First-principles data

Compound; Case; Theory; Shortest Al-Si distance [Å]; Shortest Al-Ti distance [Å]; Bader charge of the Al solute [e]; Expansion normal to the boundary, relative to the clean one [Å]
Al on the Ti sublattice at the (101) twin in C54 TiSi2; solute coverage 2.49 nm⁻², axes a < b < c; DFT (r2SCAN); 2.53; 3.11; 1.88; 0.05